Simulation summary

[r2SCAN+rVV10] OH-covered a-SiO₂ with 4.1 OH sites per nm², reaction O-H* + MgCp2 → O-Mg(C5H5)* + CpH (first ligand exchange), simulation cell of area 1.45 nm² (remark: this method missed its lab check on barriers; a higher saddle may lie on the way; one patch of a glass that a learned potential made; the reference surface relaxed to a lower form): activation energy from the adsorbed state = 0.16 eV, transition-state energy relative to the separated reactants = -0.98 eV, back-reaction barrier from the surface-bound products = 0.53 eV, effective activation barrier E_eff (maximum height of any state above any preceding state, desorption included) = 0.70 eV